Simulation summary

Compound; Symmetry; Method; Remark; Formation energy referenced to the Pmmn phases of ScSeCl and ScTeCl [meV/atom]
Sc₂TeSeCl₂; C2/c, #15; SG4; doubtful: it includes the strain energy of another functional's geometry; 7.119
Sc₄Te₃SeCl₄; Fmm2, #42; r2SCAN+D3(BJ); -; 10.71